DFT results

Crystal & Symmetry & Case & Method & Density of states within about 0.4 eV of the Fermi energy [states/eV per atom] \\
\hline
Ba$_{2}$MgZn$_{3}$Si$_{4}$ & P$\bar{4}$m2 & Pb at the Si position (Pb$_\text{Si}$) (site 1 of 3), doped with 25% lead & rMS-RPBEl & 0.195 \\